DFT results

## Sn2NbZrO6 (P4/mmm)
GGA-PBEsol results
electronic density of states at the Fermi level N(E_F): 0.416 states/eV per atom

## RuRh (P2/m), +1.5% (010) biaxial strain
rev-vdW-DF2 results
electronic density of states at the Fermi level N(E_F): 1.155 states/eV per atom